DFT results

formula	space group	case	functional	remark	result
Ga0.733Ru0.267As	F-43m	randomly mixed alloy	DFT-r2SCAN	-	⟨dNN(Ga–As)⟩ 2.46 Å; ⟨dNN(Ru–As)⟩ 2.37 Å
C	Fd-3m	Sn on C's site next to interstitial C	DFT-r2SCAN	Sn_C–C_i(-2) may not be converged	binding energy for Sn_C (q = 0) + C_i (q = -2) ⇌ (Sn_C-C_i) (q = -2) (energy cost of separating the pair) 3.34 eV
corundum aluminium oxide	R-3c	hafnium hopping between interstitial positions, q=+4	DFT-HSE06	1 of the search's elastic bands or relaxations gave no result, which could hide a lower path	migration barrier in all three dimensions 4.23 eV
Ag3O	P-31m	(10-10) surface, ending in O over 2 Ag	DFT-r2SCAN	-	surface energy σ 0.9 J/m²
ThBi2 intermetallic	P4/nmm	(001) slab, outermost layer Bi, subsurface Th	r²SCAN+rVV10	-	out-of-plane displacement of outer bismuth atoms (positive away from the slab centre) 0.04 Å
monopotassium phosphate(100) surface	Fdd2	outermost layer O, subsurface HO	DFT-r2SCAN	-	surface energy σ 0.4 J/m²
barium zinc fluoride(110) surface	Cmc2_1	outermost layer F, subsurface Ba, from the bulk band edges	DFT-HSE06	-	E_vac − E_CBM 0.5 eV
C4H6HgN8(001) surface	I4_1/a	outermost layer a half layer of Hg, subsurface N, 2 N (out of N2H), CN, H (out of N2H), H, H, C, a half layer of Hg and N, from the bulk band edges	DFT-HSE06	-	E_vac − E_VBM 8.2 eV
TeSe	P1	Cl on Se's site, site 1a at 0.5 0.23 0.68, in the growth that favours it most	r²SCAN+rVV10 with HSE06 band edges	further charges may be stable	charge-state +1 formation energy (EF at the VB maximum) 0.40 eV; charge-state 0 formation energy (EF at the VB maximum) 1.04 eV
AlFe2B2 MAB phase(010) surface	-	outermost layer Fe, subsurface B	DFT-r2SCAN	-	E_vac − EF 4.3 eV
Fe6Ga2B (iron gallium boride)	P-62m	(0001) slab, outermost layer Fe3Ga2, subsurface Fe3B	DFT-r2SCAN	-	E_vac − EF 4.2 eV
Ba2OTe	P4/nmm	H_i defect	DFT-HSE06	-	(1+/1−) level relative to the valence band maximum 2.21 eV; (1+/1−) level's depth below the conduction band minimum 0.39 eV